HgSrO$_2$ (space group #166) (temperature: 300, bands: hse06, carriers: holes, doping: 19) was studied in strained cells' levels (r2SCAN, without spin-orbit coupling), where its deformation potential E$_{def}$ of the valence band equals 0.8 eV. Within strained cells' levels (r2SCAN, without spin-orbit coupling), Mg$_2$TeI$_2$ (space group #166) is found to have a deformation potential E$_{def}$ of the valence band of 2.5 eV. Within strained cells' levels (r2SCAN, without spin-orbit coupling), NbTlCl$_6$ (space group #148) (temperature: 300, bands: hse06, carriers: holes, doping: 19) is found to have a deformation potential E$_{def}$ of the valence band of 0.8 eV. Within strained cells' levels (r2SCAN, without spin-orbit coupling), AlZn$_2$CuS$_4$ (space group #121) (temperature: 300, bands: hse06, carriers: holes, doping: 19) is found to have a deformation potential E$_{def}$ of the valence band of 0.7 eV. phenakite (beryllium silicate) (temperature: 300, bands: hse06, carriers: holes, doping: 19) was studied in strained cells' levels (r2SCAN, without spin-orbit coupling), where its deformation potential E$_{def}$ of the valence band equals 2.4 eV. Within strained cells' levels (r2SCAN, without spin-orbit coupling), LiCuIn2S4 (space group I-4) is found to have a deformation potential E$_{def}$ of the valence band of 0.7 eV. Within strained cells' levels (r2SCAN, without spin-orbit coupling), RhLiSeS (space group #156) (temperature: 300, bands: hse06, carriers: holes, doping: 19) is found to have a deformation potential E$_{def}$ of the valence band of 0.9 eV. ScNaS$_2$ (space group #141) (temperature: 300, bands: hse06, carriers: holes, doping: 19) was studied in strained cells' levels (r2SCAN, without spin-orbit coupling), where its deformation potential E$_{def}$ of the valence band equals 0.8 eV. 3R β-copper(I) thiocyanate (temperature: 300, bands: hse06, carriers: holes, doping: 19) was studied in strained cells' levels (r2SCAN, without spin-orbit coupling), where its deformation potential E$_{def}$ of the valence band equals 2.7 eV. GeSeS (space group #9) (temperature: 300, bands: hse06, carriers: holes, doping: 19) was studied in strained cells' levels (r2SCAN, without spin-orbit coupling), where its deformation potential E$_{def}$ of the valence band equals 1.2 eV. BeLi$_6$O$_4$ (space group #63) (temperature: 300, bands: hse06, carriers: holes, doping: 19) was studied in strained cells' levels (r2SCAN, without spin-orbit coupling), where its deformation potential E$_{def}$ of the valence band equals 2.5 eV. Within strained cells' levels (r2SCAN, without spin-orbit coupling), γ-palladium chloride (temperature: 300, bands: hse06, carriers: holes, doping: 19) is found to have a deformation potential E$_{def}$ of the valence band of 1.1 eV. Ga$_2$InAsTe$_3$ (space group #8) (temperature: 300, bands: hse06, carriers: holes, doping: 19) was studied in strained cells' levels (r2SCAN, without spin-orbit coupling), where its deformation potential E$_{def}$ of the valence band equals 2.9 eV. Within strained cells' levels (r2SCAN, without spin-orbit coupling), LiIrS2 (space group P-3m1) (temperature: 300, bands: hse06, carriers: holes, doping: 19) is found to have a deformation potential E$_{def}$ of the valence band of 1.2 eV. Within strained cells' levels (r2SCAN, without spin-orbit coupling), La3InAl2H18 (space group P-3) (temperature: 300, bands: hse06, carriers: holes, doping: 19) is found to have a deformation potential E$_{def}$ of the valence band of 1.0 eV. thorium oxysulfide (ThOS) (space group #129) (temperature: 300, carriers: holes, doping: 19) was studied in r²SCAN, where its deformation potential E$_{def}$ of the valence band equals 1.6 eV, its high-frequency dielectric constant used as input to AMSET equals 6.7, its static dielectric constant used in AMSET equals 24.8, its effective POP energy equals 49 meV and its P-wave modulus (AMSET input) equals 235 GPa. Bi2GeTe4 (space group R-3m) (temperature: 600, bands: hse06, carriers: holes, doping: 19) was studied in strained cells' levels (r2SCAN, without spin-orbit coupling), where its deformation potential E$_{def}$ of the valence band equals 4.7 eV.